- monoclinic Ta3NaO8 (space group No. 14): DD-r²SCANH with spin-orbit coupling computed bandgap 5.98 eV
- tetragonal MgCu2SiTe4 (space group No. 121): ensemble Monte Carlo (on r²SCAN's valleys corrected by HSE06) v_drift (electrons, F = 20 kV/cm) 0.539 10⁷ cm/s
- cubic Cd2Th3C (space group No. 213), (221) surface: r2SCAN surface energy γ 1.09 J/m2
- rhombohedral Ga3Ru4W (space group No. 166): r²SCAN, intrinsic part, bands filled at 300 K spin Hall conductivity σSH from the r2SCAN meta-GGA -38 ħ/e S/cm, unconventional spin Hall conductivity (r²SCAN, spin polarisation along the spin flow) 36 ħ/e S/cm